[HSEsol] monoclinic hafnium oxide [P2₁/c], Lu_Hf–F_O pair, lowest-energy configuration for each charge state (remark: not checked against measurements): lowest principal value of the elastic dipole (positive if it expands the crystal) (charge 0) = 3.4 eV, middle principal value of the elastic dipole (positive if it expands the crystal) (charge 0) = 6.1 eV, highest principal value of the elastic dipole (positive if it expands the crystal) (charge 0) = 9.4 eV